Computed values

We ran r2SCAN on Li<sub>3</sub>Tl<sub>2</sub>Br<sub>5</sub> (C2/m, no. 12) and found that its mean electron effective mass is 0.63 electron masses.